compound  space group  case  method  remark  result
Be-doped wurtzite ZnO with Be on 33.3% of cation sites  -  zero stress, one Zn32Be16O48 special quasirandom structure (SQS), single-domain  DFT-HSE06  not checked against measurements  piezoelectric tensor element e33 0.90 C/m2; piezoelectric tensor element e31 -0.62 C/m2; piezoelectric tensor element e15 -0.33 C/m2; effective thin-film piezoelectric coefficient e31,f -0.99 C/m2
(111) fcc Cu / (103) C11b Re2Al heterojunction  -  stacking from bottom to top, 18:5 coincidence cell, strain ≤ 1.5%, close-packed rows rotated by 3° from one crystal to the next  RPBE  the same calculation in r2SCAN missed its lab check; an idealized interface  work of adhesion of Re2Al on Cu 2.76 J/m2
O_i in an m-HfO2(001) stack with TaC(001) electrodes on both sides  -  2.1 Å from the terminating plane of the electrode at interface 2, density per area 7.5×10¹³ cm⁻²  DFT-PBEsol  one site in one model  number of electrons transferred from the defect to the electrode (Bader) -0.69; Bader charge of the O atom -1.26 e
hydroxylated wurtzite ZnO(0001), with 5.6 bridging OH per nm²  -  reaction O-H* + GaMe3 → O-GaMe2* + CH4 (first ligand exchange), 1.08 nm² cell  transition-state theory on ωB97M-V//r2SCAN+rVV10  r2SCAN+rVV10 missed its lab check on barriers; a more strongly bound state lies off this path; the polar slab has an unscreened field  lg(k/s⁻¹), adsorbed state → TS, at 100 °C -5.0; lg(k/s⁻¹), adsorbed state → TS, at 200 °C -1.3; lg(k/s⁻¹), adsorbed state → TS, at 300 °C 1.1; lg(k/s⁻¹), adsorbed state → TS, at 400 °C 2.8
m-HfO2  -  Ni_{i} defect, q = -1, S = 1/2, approximately C1 symmetry  DD-PBE0 on HSE06 geometries  this charge is never the stable one  summed spin population Σρ(Hf) 0.19 electrons; summed spin population Σρ(Ni) 0.63 electrons; summed spin population Σρ(O) 0.18 electrons
wurtzite AlN  #186  B_{Al}-Va_{Al} complex, charge -3, atom: N with 3 Al at 1.78 to 1.79 Å, 2.1 Å from the defect  DFT-r2SCAN  -  ground-state q_Bader(N) -2.32 e; N Bader charge variation ΔQ with respect to the perfect lattice 0.08 e
surface-bound SiHCl3 on IrSi (011) in the b < a < c axis setting, Si-terminated  -  -  optB88-vdW//rev-vdW-DF2  the same calculation in rev-vdW-DF2 missed its lab check  E_ads (negative if bound) -0.55 eV; ΔE_form with HCl, SiH4 and H2 gases as the energy reference -3.04 eV
interstitial Cl in amorphous In-Ga oxide (In:Ga = 3:1)  -  charge -1, as a chloride ion, with Cl bonded to In at 2.63 Å, In at 2.72 Å, In at 2.84 Å  DFT-r2SCAN  a learned potential made the glass  highest harmonic vibrational frequency of the defect atoms (host fixed) 263 cm-1; Bader charge on that Cl atom -0.68 e
aqueous-phase [Al(C2O4)(H2O)4]+  -  octahedral, singlet, ligand bound by 2 carboxyl O; ligand, in any protonation state: oxalate  B3LYP-D4/C-PCM with no outer waters  -  r(O–H) for the most positive H 0.973 Å; zero-point energy correction 339.6 kJ mol⁻¹; Al coordination number 6
amorphous Si3N4 with 4.3 NH2 and 4.3 NH per nm², carrying the product of Ru(dmbd)(CO)3 → Ru(dmbd)(CO)2* + CO  -  H2 adsorbed, 1.16 nm² cell  HSE06-D3(BJ)//r2SCAN+rVV10  not checked against measurements; one patch of a glass that a learned potential made; the slab has a lower form  energy change on adsorption of the intact molecule (negative if bound) -0.09 eV
rock salt Al0.75Sc0.25N with Hf on 12.5% of the cation sites and compensating vacancies on 4.17% of the cation sites  -  stress-free, one quasi-random Al28Sc12Hf6N48 cell  r2SCAN+rVV10  not checked against measurements  lattice constant a 4.254 Å
unsupported (011) nanosheet comprising 8 cationic layers of orthorhombic Pca21-ZrO2  -  c as polar axis, positive polar surface functionalized with OH⁻ and negative one with H⁺, areal density 1 per 38 Å² each  r2SCAN+rVV10  not checked against measurements  ⟨d_bond⟩ in cation layer 7 from the P+ face 2.154 Å; ⟨d_bond⟩ in cation layer 8 from the P+ face 2.095 Å